Simulation summary

Q: What does LAK ΔSCF on r²SCAN geometries give for the metal atom (of those within 4 Å) whose 1s level changes most at interstitial H (charge +1) in amorphous indium gallium zinc oxide with an atomic ratio of In:Ga:Zn = 1:1:4 (remark: not checked against measurements; a learned potential made the glass; without the cell's charged background, about 0.2 eV higher per unit of positive charge; most sites include a lasting rearrangement of the glass)?
A: The site-averaged In 3d CLS (4 In sites, site BE minus mean In BE in the defect-free film) is 0.45 eV, the In 3d BE shift vs. the defect-free film's In mean (lowest of 4 In sites) is 0.11 eV and the In 3d binding energy minus its mean over In atoms in the defect-free film, highest of 4 sites where the atom in question is In is 0.77 eV.

Q: What does r²SCAN with semicore states give for an In atom (bonded to 5 O at 2.07 to 2.26 Å) in amorphous In-Ga-Zn oxide (In:Ga:Zn = 2:1:1) (defect-free, quenched sample 3) (remark: such values missed their lab check, which had only other elements; a learned potential made the glass)?
A: The nuclear quadrupole interaction constant C_Q(¹¹⁵In) is -75 MHz.